Ba6Ag5Ge (space group Immm)
functional: r²SCAN
atomic volume: 33.8 Å3/atom

Sc3Ag2C (space group Cmmm)
functional: r²SCAN
atomic volume: 17.9 Å3/atom